Calculated properties

crystal  symmetry  theory  result
Ga$_{2}$Cu$_{9}$Sc$_{3}$  Immm  r2SCAN  plasma frequency ω$_{p}$ 4.25 eV; rms Fermi velocity ⟨v_F²⟩^(1/2) 4.66 ×10⁵ m/s; ρλ 13.5 ×10⁻¹⁶ Ω m²; lowest plasma frequency ω$_{p}$ 3.72 eV; largest intraband plasma frequency 4.95 eV; ρλ product along the best axis 10.0 ×10⁻¹⁶ Ω m²
In$_{2}$Ca$_{5}$Ge  I4/mcm  r2SCAN  5s orbital population per In atom (occupied states) 1.5; barycentre of the filled part of the In 5s band referenced to the Fermi energy -5.34 eV; 5p orbital population per In atom (occupied states) 3.2; barycentre of the filled part of the In 5p band referenced to the Fermi energy -1.31 eV; 4s orbital population per Ge atom (occupied states) 1.8; barycentre of the filled part of the Ge 4s band referenced to the Fermi energy -7.68 eV